{"compound": "K2HTiF7", "space_group": "P21/m", "system": "O substituting for F (site 2 of 5), 1 in 28", "method": "LDA", "total spin moment ms of the cell [Bohr magnetons]": 1, "highest spin moment of any atom [Bohr magnetons]": 0.971}
{"compound": "manganese germanium nitride (MnGeN2)", "space_group": "Pna2_1, #33", "system": "Sb dopant on a Ge site, 1 in every 8 substituted", "method": "LDA", "total spin moment ms of the cell [Bohr magnetons]": 0.969, "highest spin moment of any atom [Bohr magnetons]": 4.443}
{"compound": "zinc-blende GaP", "space_group": "F-43m", "system": "Mo substituting for Ga, 1 in 16", "method": "r²SCAN", "total spin moment ms of the cell [Bohr magnetons]": 1, "highest spin moment of any atom [Bohr magnetons]": 0.653}
{"compound": "InGaZnO4", "space_group": "R3m", "system": "Rh substituting for Zn, 1 in 7", "method": "PBEsol", "remark": "doubtful: the moment doesn't fit the electron count, so bands are partly filled on this k-mesh", "total spin moment ms of the cell [Bohr magnetons]": 1.406, "highest spin moment of any atom [Bohr magnetons]": 0.893}